DFT results

When carbon replacing oxygen in Al2OSc6 (No. 225) (sublattice concentration 1/4) is calculated with BEEF-vdW, the DOS within ~0.4 eV of EF is 0.959 states/eV per atom.